Simulation summary

Fe<sub>3</sub>Co<sub>10</sub>Pt in P3m1 ((0001) in-plane biaxial strain of -2%) was studied in DFT-PBEsol, where its lattice constant a equals 2.458 Å, its lattice parameter c equals 28.66 Å, its crystal density equals 10.54 g/cm3, its average nearest-neighbor distance equals 2.439 Å, its distance from cobalt to the closest atom in its first coordination shell equals 2.411 Å and its maximum distance from Co to its first-shell neighbors equals 2.674 Å.
Within DFT-PBEsol, an atomically thin sheet of Bi<sub>2</sub>Se<sub>3</sub> is found to have a lattice constant a of 4.106 Å, a lattice parameter b of 10.07 Å, an average nearest-neighbor distance of 2.773 Å, a vertical height h between the lowest and highest atoms of 6.200 Å, a distance from bismuth to the closest atom in its first coordination shell of 2.708 Å and a maximum distance from Bi to its first-shell neighbors of 3.152 Å.
Within DFT-PBE, chalcopyrite CuInSe<sub>2</sub> (uniaxial strain ∥ [001]: -3%) is found to have a lattice constant a of 5.939 Å, a lattice parameter c of 11.46 Å, a crystal density of 5.529 g/cm3, an average nearest-neighbor distance of 2.492 Å, a distance from selenium to the closest atom in its first coordination shell of 2.439 Å and a maximum distance from Se to its first-shell neighbors of 2.653 Å. Measurements on unstrained CuInSe2 (chalcopyrite, I-42d) find a = 5.789, c = 11.612 Å (298 K) and a density of 5.77 g/cm³.
FeCoNi2 in Pmm2 was studied in DFT-PBEsol, where its lattice constant a equals 3.474 Å, its lattice parameter b equals 3.503 Å, its lattice parameter c equals 10.42 Å, its crystal density equals 9.118 g/cm3, its average nearest-neighbor distance equals 2.447 Å and its distance from cobalt to the closest atom in its first coordination shell equals 2.434 Å.
TaIrAl2 in I-4m2 was studied in DFT-PBEsol, where its lattice constant a equals 3.865 Å, its lattice parameter c equals 8.091 Å, its crystal density equals 11.73 g/cm3, its average nearest-neighbor distance equals 2.733 Å, its distance from aluminum to the closest atom in its first coordination shell equals 2.733 Å and its maximum distance from Al to its first-shell neighbors equals 2.798 Å.
ordered Ga<sub>0.5</sub>Al<sub>0.5</sub>Sb<sub>0.25</sub>As<sub>0.75</sub> in Fmm2 (4 GPa) was studied in DFT-PBEsol, where its lattice constant a equals 8.051 Å, its lattice parameter b equals 8.045 Å, its lattice parameter c equals 11.35 Å, its crystal density equals 4.880 g/cm3, its average nearest-neighbor distance equals 2.436 Å and its distance from aluminum to the closest atom in its first coordination shell equals 2.412 Å.
Within DFT (r2SCAN), WMo<sub>2</sub>GeSi<sub>5</sub> in Cm (uniaxial strain ∥ [010]: -2.4%) is found to have a lattice constant a of 12.10 Å, a lattice parameter b of 4.456 Å, a lattice parameter c of 4.567 Å, a crystal density of 8.084 g/cm3, an average nearest-neighbor distance of 2.578 Å and a distance from germanium to the closest atom in its first coordination shell of 2.606 Å.
Within rVV10, GeIn<sub>3</sub>SbSe<sub>7</sub> in P3m1 ((0001) in-plane biaxial strain of -0.75%) is found to have a lattice constant a of 4.046 Å, a lattice parameter c of 22.23 Å, a crystal density of 5.751 g/cm3, an average nearest-neighbor distance of 2.784 Å, a distance from germanium to the closest atom in its first coordination shell of 2.846 Å and a maximum distance from Ge to its first-shell neighbors of 2.863 Å.